First-principles data

compound & symmetry & case & method & remark & result \\
\hline
alpha-quartz SiO2 & P3221 & C_Si–Cu_i, charge +1, atom: Cu with 4 O at 2.06 to 2.14 Å and 1 C at 2.66 Å, part of the defect & HSE06 ΔSCF on r2SCAN geometries & such values missed their lab check, which had only other elements & Cu 2p core-level shift with respect to the copper interstitial in the +1 charge state -0.48 eV \\
Si & - & Ge_Si–Cu_i, charge +1, atom: Cu with 9 Si at 2.41 to 2.76 Å and 1 Ge at 2.78 Å, part of the defect & PBEsol ΔSCF on r2SCAN geometries & such values missed their lab check, which had only other elements; one k-point can split like atoms by about 0.3 eV & Cu 2p core-level shift with respect to the copper interstitial in the +1 charge state -0.04 eV \\
Cu2O & Pn-3m & vacancy of Cu, charge -1, atom: Cu with 2 O at 1.84 Å, 3.0 Å from the defect & PBEsol ΔSCF on r2SCAN geometries & such values missed their lab check, which had only other elements & Cu 2p core-level shift (CLS) referenced to the ideal bulk crystal -0.51 eV \\